{"formula": "CoGaO3", "sg": "R3c", "xc": "r2SCAN+rVV10", "formation energy [eV/atom]": -1.7}